Computed values

cubic HfNF (space group F-43m), -3.6% strain along the [111] axis, no transverse cell relaxation | r2SCAN+D3(BJ)-ATM | average high-frequency dielectric constant 5.597
BaTiO3 (space group Amm2) | DFT-PBEsol | average high-frequency dielectric constant 5.569 | direction-averaged n(0) 2.360; vs lab value: refractive index = 2.395 (orthorhombic, at 589 nm, least principal value); BaTiO3 (P4mm): electronic permittivity = 5.76 (square of refractive index)
trigonal GaAl2As3 (space group P3m1) | DFT-PBEsol (remark: doubtful) | average high-frequency dielectric constant 11.04 | direction-averaged n(0) 3.322
bromellite (beryllia), uniaxial strain ε = -1.5% along [0001] | DFT-PBE | average high-frequency dielectric constant 3.092; vs lab value: unstrained BeO (P63mc): electronic permittivity = 2.9 (square of refractive index)
tetragonal HfZrS4 (space group P-4m2) | DFT (LDA) (remark: doubtful) | average high-frequency dielectric constant 14.71
rhombohedral AlBN2 (space group R3m) | PBEsol+D3(BJ) | average high-frequency dielectric constant 4.883 | direction-averaged n(0) 2.210 | birefringence Δn (ne − no) -0.013
rhombohedral lithium aluminum diselenide (space group R3m) | DFT-PBEsol (remark: doubtful) | average high-frequency dielectric constant 5.476
orthorhombic SnGe3O8 (space group Cmmm), uniaxial strain ε = -1.5% along [001] | DFT-PBE (remark: doubtful) | average high-frequency dielectric constant 4.619 | direction-averaged n(0) 2.149
BSb (space group F-43m) | r2SCAN+D3(BJ)-ATM | average high-frequency dielectric constant 10.74 | direction-averaged n(0) 3.277 | birefringence Δn (ne − no) 0.000
rhombohedral silver hydrogen fluoride (space group R-3m), same cell size and shape as NaHF2 | DFT-PBEsol (remark: doubtful) | average high-frequency dielectric constant 2.696
tetragonal ZrTiCo2Sb2 (space group P-4m2) | DFT-r2SCAN (remark: doubtful) | average high-frequency dielectric constant 17.92 | direction-averaged n(0) 4.234
hexagonal NaLiS2 (space group P63/mmc) | DFT-PBEsol (remark: doubtful) | average high-frequency dielectric constant 4.515
rhombohedral CdZnSe2 (space group R3m), same cell size and shape as CdZnS2 | DFT-PBEsol (remark: doubtful) | average high-frequency dielectric constant 7.591 | direction-averaged n(0) 2.755
Al4P3As (space group I-42m), +1% biaxial strain in the (001) plane | DFT (LDA) (remark: doubtful) | average high-frequency dielectric constant 8.751 | direction-averaged n(0) 2.958
cubic Ba2ZrTiO6 (space group Fm-3m), at 10 GPa | DFT-PBE | average high-frequency dielectric constant 5.609
rock-salt PbTe (space group Fm-3m) | DFT-PBEsol (remark: doubtful) | average high-frequency dielectric constant 31.37 | direction-averaged n(0) 5.601; vs lab value: electronic permittivity = 33 (approximate value), refractive index = 5.67 (n_infinity, electronic long-wavelength limit)